Computed values

## HgAsP in P3m1
DFT (r2SCAN) results
remark: doubtful: it relaxed to a cell whose proportions differ from the given one's by over 8%; without LO-TO splitting
highest zone-center phonon frequency: 429 cm⁻¹

## I4In3Rb in Cmmm
AM05 results
remark: without LO-TO splitting
highest zone-center phonon frequency: 83 cm⁻¹

## CoIrRuTi in F-43m
DFT (PBEsol) results
remark: without LO-TO splitting
highest zone-center phonon frequency: 207 cm⁻¹

## Ba2GaNbO6 in P4/mmm, [100] axis strained by -2.4%, remaining dimensions unchanged
hybrid DFT (HSE06) results
remark: without LO-TO splitting
highest zone-center phonon frequency: 711 cm⁻¹

## Ba2MgSrTe4 in P2/m
DFT (PBEsol) results
remark: without LO-TO splitting
highest zone-center phonon frequency: 168 cm⁻¹

## CaO3Zn2 in I-4m2
DFT (PBEsol) results
remark: without LO-TO splitting
highest zone-center phonon frequency: 513 cm⁻¹

## H3IPb2 in P-3m1
DFT (PBEsol) results
remark: without LO-TO splitting
highest zone-center phonon frequency: 780 cm⁻¹

## HfVIr6 in Fm-3m
SevenNet-0 (machine-learned potential) results
remark: without LO-TO splitting
highest zone-center phonon frequency: 157 cm⁻¹

## AgIn2F7 in R-3m
SevenNet-0 (machine-learned potential) results
remark: without LO-TO splitting
highest zone-center phonon frequency: 537 cm⁻¹

## As7In8Sb in I-42m
GFN1-xTB (tight binding) results
remark: without LO-TO splitting
highest zone-center phonon frequency: 234 cm⁻¹

## Al2INaS3 in Cm
PET-OMat-S (machine-learned potential) results
remark: without LO-TO splitting
highest zone-center phonon frequency: 468 cm⁻¹

## In2SSe in P2/m
DFT (r2SCAN) results
remark: doubtful: it relaxed to a cell whose proportions differ from the given one's by over 8%; without LO-TO splitting
highest zone-center phonon frequency: 315 cm⁻¹